Computed values

compound	symmetry	functional	result
BaCu2Sn2	C2/m, #12	r2SCAN	highest vibration at Γ, without the longitudinal shift 207 cm⁻¹; lowest optical vibration 76 cm⁻¹; frequency of Ba in step with its own copies 76 cm⁻¹
LaSc3Al4	P4/mmm	r2SCAN	volume 21.1 Å³/atom